Computed values

HSE06 run on Ba3SnCl2, (010) film, roughly 10 angstroms thick, using the ordered phase's crystallographic axes, outermost barium atoms replaced by calcium finished: VBM depth below vacuum = 3.17 eV
LDA run on YInSnBr6(11-20) surface [P312, No. 149], 3.7 Å thick layer finished: VBM depth below vacuum = 6.09 eV
r2SCAN+D3(BJ) run on CaBi2S4 [R-3m, No. 166], sheet, 2 layers thick finished: VBM depth below vacuum = 6.37 eV
HSE06 run on LuTeH(11-20) surface [P-6m2, No. 187], 5.8 Å thick layer finished: VBM depth below vacuum = 4.91 eV
r2SCAN+D3(BJ) run on HgGaTeI [P3m1, No. 156], sheet, 3 layers thick (remark: doubtful) finished: VBM depth below vacuum = 4.24 eV
BLYP run on hexagonal LaH3O3(0001) surface [P63/m, No. 176], 5.7 Å thick layer finished: VBM depth below vacuum = 5.23 eV
HSE06 run on Fr4RbBr5 [Immm], (010) surface, 14.5 Å film finished: VBM depth below vacuum = 6.35 eV
TASK run on SrTeF6(1 0 0) surface [C2/m, No. 12], 13.4 Å thick layer finished: VBM depth below vacuum = 6.99 eV